## BaCo2Ge2 (space group I4/mmm)
DFT-r2SCAN results
B_0: 58 GPa

## Y2SnSe4 (space group C2/m)
DFT-HSE06 results
theoretical E_g (direct): 1.95 eV
theoretical fundamental gap including spin–orbit effects: 1.91 eV

## TiV₂C₂ (space group Immm, No. 71)
DFT-r2SCAN results
total magnetic moment per atom: 0.00 μB/atom

## Ti₂AsF (space group P4/mmm, No. 123)
r²SCAN+rVV10 results
atomic volume: 15.0 Å³/atom